First-principles data

Compound	Space group	Functional	G0W0 quasiparticle lifetime of electrons 2 eV above the Fermi level [fs]	hot-electron inelastic mean free path at 2 eV calculated with G0W0 [nm]	hot-electron inelastic mean free path at 5 eV calculated with G0W0 [nm]	G0W0 quasiparticle lifetime of holes 2 eV below the Fermi level [fs]	G0W0 hole inelastic mean free path at 2 eV [nm]
monoclinic In₃Se₂S₂	C2/m	G₀W₀@r²SCAN	4.2	1.8	1.2	11.2	3.5